{"formula": "Zn4P6N12S", "sg": "I-43m", "xc": "DFT-r2SCAN", "maximum polar-mode LO frequency ωLO [cm-1]": 1150}